{"compound": "GeSi5C6", "space_group": "P3m1", "system": "constrained to the SnSi5C6 lattice", "method": "PBE", "calculated electronic band gap [eV]": 1.79}
{"compound": "Cd2Mg6S5Se3", "space_group": "P3m1", "system": "-1.5% biaxial strain in the (0001) plane", "method": "PBEsol", "V/N [Å³/atom]": 24.0}
{"compound": "HfZr6VN8", "space_group": "P2/m", "method": "PET-OMat-S (machine-learned potential)", "Hill-averaged shear modulus G_H [GPa]": 129.2, "Hill-averaged Young's modulus [GPa]": 328.0, "polycrystalline Poisson's ratio ν (Hill average)": 0.270, "aggregate compressional wave velocity V_P [km s⁻¹]": 7.216, "polycrystalline transverse sound velocity [km s⁻¹]": 4.052, "Debye characteristic temperature from elastic data [K]": 590.9}
{"compound": "C15 CaPt2", "space_group": "Fd-3m", "method": "r²SCAN", "compression modulus [GPa]": 149}